Simulation summary

compound	space group	case	theory	mean atomic volume [A^3/atom]
monoclinic ZnCd5Se6	#5	-	Stillinger-Weber (force field)	26
CsN3	P4/mmm	-	PBEsol	22
monoclinic K2HfF4BrCl	#8	at 3 GPa	BLYP	21
orthorhombic TiTa	#74	-	SOGGA	17
cubic NbNi2	#227	-	HSE12	13
rhombohedral MgZn4SeTe4	#160	at 1 GPa	PBEsol	27
rhombohedral K2PbSe2O8	#166	-1.6% biaxial strain in the (11-20) plane	PBEsol+D3	15
Pd2AgZn	P4/mmm	-	PBEsol	15
tetragonal AuIn5S4Se4	#111	-	r²SCAN	27
CdHg3ZnSe5	R3m	-	AM05	28
monoclinic LuInTa2O8	#8	-	PBEsol	14
rhombohedral ZnSnN2 (zinc tin nitride)	#166	-	PBEsol	11
rhombohedral AuInSe2	#160	-	r²SCAN	23
orthorhombic TaSi	#62	-1% uniaxial strain along [001]	OFR2	15
chalcopyrite-type zinc tin antimonide	-	+2.4% biaxial strain in the (001) plane	r²SCAN	32
Se5S3	P1	at 4 GPa	r2SCAN+D3(BJ)	23